Simulation summary

Q: What does PBEsol give for the band of the antisymmetric Mo-O stretch of O bonded to Mo (one mode per cell) at the reacting site after the step O-H* + MoO2Cl2 → O-MoO2Cl* + HCl on Si(100)-(2×1) with coadsorbed OH and H (one pair per dimer, all OH along one edge of the dimer row) (1.2 nm² supercell) (remark: the product may have lower forms)?
A: The d_avg of the bonds involved in the stretching mode is 1.693 Å.

Task: estimate the rev-vdW-DF2 result for the band of the N-C stretch of CH3 bonded to N (mixed with the skeletal bend at Hf bonded to three N and O; N-C stretch of CH2 bonded to C and N; the higher in wavenumber of 2 such; 2 modes per cell) at the reacting site before the step O-H* + O-Hf(NEtMe)3* → (O)2Hf(NEtMe)2* + HNEtMe (earlier: Hf(NEtMe)4 binds at O-H and loses NEtMe as HNEtMe) on amorphous SiO2 with 4.1 OH per nm² (1.5 nm² cell) (remark: one small patch, and a learned potential made the glass).
Answer: d_avg of the bonds involved in the stretching mode 1.468 Å